Computed values

When RbNaReBr$_{6}$ (P$\bar{3}$1c) is calculated with r2SCAN+rVV10, the Na quadrupolar coupling magnitude is 0.832 MHz, the max. NQR freq. (Na) is 0.416 MHz, the electric field gradient V$_{zz}$ at Re is -0.74 ×10²¹ V/m², the EFG asymmetry (Re) is 0.00, the Re quadrupolar coupling magnitude is 34.5 MHz and the max. NQR freq. (Re) is 10.3 MHz.
When SrRu$_{2}$Ge$_{2}$B (P4/mmm) is calculated with DFT-r2SCAN, the Ru quadrupolar coupling magnitude is 58.0 MHz, the max. NQR freq. (Ru) is 17.1 MHz, the electric field gradient V$_{zz}$ at Ge is 4.99 ×10²¹ V/m², the EFG asymmetry (Ge) is 0.00, the Ge quadrupolar coupling magnitude is 23.6 MHz and the max. NQR freq. (Ge) is 3.94 MHz.
We ran DFT-r2SCAN on MnPtAl (P6$_{3}$/mmc) and found that its Al quadrupolar coupling magnitude is 11.3 MHz and its max. NQR freq. (Al) is 3.40 MHz.
We ran DFT-r2SCAN on Rb$_{3}$(B$_{12}$H$_{12}$)Br (R$\bar{3}$m) and found that its Br quadrupolar coupling magnitude is 9.82 MHz and its max. NQR freq. (Br) is 4.91 MHz.
When BiAlTaO$_{6}$ (P312) is calculated with DFT-r2SCAN, the Al quadrupolar coupling magnitude is 0.771 MHz, the max. NQR freq. (Al) is 0.231 MHz, the electric field gradient V$_{zz}$ at Ta is 18.3 ×10²¹ V/m², the EFG asymmetry (Ta) is 0.00, the Ta quadrupolar coupling magnitude is 1404 MHz and the max. NQR freq. (Ta) is 301 MHz.
We ran DFT-r2SCAN on LaMg$_{4}$Ru (Pmma) and found that its Ru quadrupolar coupling magnitude is 161 MHz and its max. NQR freq. (Ru) is 47.8 MHz.
When Rb$_{2}$NiPu$_{3}$O$_{12}$ (P$\bar{1}$) is calculated with r2SCAN+U, the Ni quadrupolar coupling magnitude is 3.32 MHz and the max. NQR freq. (Ni) is 1.78 MHz.
When BaIn$_{3}$Bi (I4mm) is calculated with r2SCAN+rVV10, the Bi quadrupolar coupling magnitude is 507 MHz and the max. NQR freq. (Bi) is 84.4 MHz.